Computed values

compound; symmetry; system; experimental value; functional; computed maximum gap around the Fermi energy [eV]; computed highest occupied to lowest unoccupied eigenvalue gap [eV]
InGa2Al3N6; P3m1; neutral Al-on-In antisite, 48-atom cell; -; DFT (PBE); 1.771; 1.771
β-Sn₃N₄; -; neutral N vacancy defect (VN) (site 1 of 2), 28 atoms/cell; undoped Sn3N4 (γ, spinel, Fd-3m): band gap = 1.6 eV (direct, approximate); PBE+D3(BJ); 0.763; 0.000
In₄Ga₃P₆As; Cm; substitutional Sn impurity at the P site (SnP) (site 5 of 6), substitution level 1/12; -; r²SCAN+rVV10; 0.734; 0.000
rorisite (CaFCl); -; substitutional Sr impurity at the Ca site (SrCa), substitution level 1/8; -; PBE0@PBE; 8.166; 8.166